DFT results

Calculations on Ti3Si2 (P4/mbm) with r²SCAN+rVV10 yield a density of states within about 0.4 eV of the Fermi level of 0.729 states/eV per atom.
With HSE06 hybrid DFT, we obtain for the (11-20) facet of LiSn3BiTe5 (R3m) (slab thickness = 6.6 Å) a surface energy of 0.35 J/m².
Calculations on Ge substituting for Al (site 1 of 2) in Al (P4132) (1 in 40) with HSE06 hybrid DFT (remark: doubtful) yield a density of states within about 0.4 eV of the Fermi level of 0.337 states/eV per atom.
With GGA-PBEsol, we obtain for Mn2HfSnO6 (R3) a largest spin moment on one atom of 4.110 μB.
Calculations on Si_Sb (site 4 of 4) in In3AlSb4 (R3m) (site fraction 1/16) with HSE06 hybrid DFT (remark: doubtful: it includes the strain energy of another functional's geometry) yield a substitution energy of 1.40 eV.
Calculations on the (111) surface of TaH2 (Fm-3m) (5.2 Å film) with r²SCAN+SOC yield a density of states within about 0.2 eV of the Fermi level of 0.516 states/eV per atom.
Calculations on the (010) facet of In2Ga3P4As (Cm) (slab thickness = 8.0 Å) with r2SCAN meta-GGA yield an electron affinity of 3.93 eV.
Calculations on Sr3GeO5 (I4/mcm) with r2SCAN meta-GGA yield a calculated widest gap near the Fermi level of 3.428 eV and a calculated gap between filled and empty levels of 3.428 eV.
With r2SCAN meta-GGA, we obtain for V2SeS (Pmc21) a volume of 14.9 Å³ per atom.
Calculations on Mn substituting for Ti in ZrTi2TaGe2 (P4mm) (1 in 8) with HSE06 hybrid DFT yield a spin polarisation near the Fermi level of -1.83 %, a net spin moment of the cell of 0.439 μB and a largest spin moment on one atom of 3.798 μB.
With r2SCAN meta-GGA, we obtain for neutral Cu_i in KVS2O8 (C2/m) (36-atom cell, μi = μi(pure element)) a formation energy of 1.89 eV.
With r2SCAN meta-GGA, we obtain for a (110)-oriented film of Pt4Pd5Zn4 (around 14 Å in thickness, indices relative to the ordered structure's axes, outermost Pt exchanged for Ni) a magnetic moment of 0.10 μB per atom.
With r²SCAN+SOC, we obtain for W_Ta in Ta2Pd9Zn (P4/mmm) (site fraction 1/8) a density of states within about 0.4 eV of the Fermi level of 0.445 states/eV per atom.
With HSE06 hybrid DFT, we obtain for a (001)-oriented film of Ni2PtF8 (around 8 Å in thickness, indices relative to the ordered structure's axes, outermost F exchanged for Cl) a largest spin moment on one atom of 1.774 μB.
Calculations on the (010) facet of MnIr5 (Cmmm) (slab thickness = 11.4 Å) with r2SCAN meta-GGA yield a magnetic moment of 0.40 μB per atom.
Calculations on BaSr3Ca4Bi4S2 (Amm2) with HSE06 hybrid DFT yield a calculated band gap of 1.24 eV.
Calculations on Se_As (next to 4 In) in In7GaP4As4 (Pmm2) (site fraction 1/8) with r²SCAN+D4 (remark: doubtful) yield a substitution energy of -0.03 eV.
With vdW-DF-cx, we obtain for a (010)-oriented film of Pd8AgZn2 (thickness ≈ 10 Å, indices referred to the ordered cell) a density of states within about 0.2 eV of the Fermi level of 1.050 states/eV per atom.
Calculations on Cl_Se in parkerite-type Rh3Bi2Se2 (site fraction 1/8) with r2SCAN meta-GGA yield a lattice constant a of 11.58 Å, a lattice constant b of 8.386 Å, a lattice constant c of 8.351 Å, a mean distance from the doped site to its 3 nearest neighbours of 2.438 Å and a change in volume per atom of -0.615 %.
With r2SCAN meta-GGA, we obtain for neutral V_Hf (next to 6 Hf, 2 Ir and 6 Zn) in Hf4IrZn3 (Pmmm) (32-atom cell, μi = μi(pure element)) a formation energy of 1.44 eV.
With r2SCAN meta-GGA, we obtain for ScGe3 (P63/mmc) a formation energy of -0.20 eV per atom.
Calculations on V2Ir3Al (P4/mmm) with rVV10 yield a density of states within about 0.4 eV of the Fermi level of 0.780 states/eV per atom.
With r2SCAN meta-GGA, we obtain for a (10-10)-oriented film of FeGa2Al6 (around 12 Å in thickness, indices relative to the ordered structure's axes, outermost Al exchanged for Tl) (remark: doubtful) a work function of 4.15 eV.
With GGA-PBEsol, we obtain for Li substituting for Mo in A15 Mo3Pt (Pm-3n) (1 in 24) a substitution energy of 0.83 eV.
Calculations on Cd_Mg in Mg2HfPd9 (P4/mmm) (site fraction 1/4) with PET-MAD-S 1.6 (machine-learned potential) yield a substitution energy of 0.65 eV.
With HSE03, we obtain for ScHfRhZn (F-43m) a density of states within about 0.4 eV of the Fermi level of 0.483 states/eV per atom.
With HSE06 hybrid DFT, we obtain for the (100) facet of TiGeO4 (I-4m2) (slab thickness = 9.3 Å) a mean distance to the nearest neighbour of 1.838 Å, a distance between the film's outermost nuclei of 7.857 Å and a shortest distance between two atoms of 1.746 Å.
Calculations on As_Se (site 1 of 2) in Zn5SSe2Te2 (Cm) (site fraction 1/6) with HSE06 hybrid DFT (remark: doubtful: it includes the strain energy of another functional's geometry) yield a substitution energy of 2.28 eV.
Calculations on Co3AlSi5 (C2/c) with GGA-PBEsol (remark: without LO-TO splitting) yield a highest zone-center phonon of 397 cm⁻¹.
With r2SCAN meta-GGA, we obtain for Ti_Sc in Sc4AlN5 (I4/m) (site fraction 1/12) a substitution energy of 0.43 eV.
With r2SCAN meta-GGA, we obtain for Cd substituting for Zn (site 1 of 3) in HgZn2O3 (Fdd2) (1 in 8) a lattice constant a of 6.852 Å, a lattice constant b of 20.81 Å, a lattice constant c of 9.283 Å, a mean distance from the doped site to its 4 nearest neighbours of 2.201 Å and a change in volume per atom of 2.651 %.
With optB88-vdW, we obtain for the (110) facet of Pd4AuZn5 (P4/mmm) (slab thickness = 6.1 Å) (remark: doubtful: it includes the strain energy of another functional's geometry) a surface energy of 1.27 J/m².